{"compound": "Ir3Rh", "space_group": "Pm-3m", "system": "(111) surface, 13.2 Å film", "method": "r²SCAN", "surface energy γ [J/m^2]": 2.5}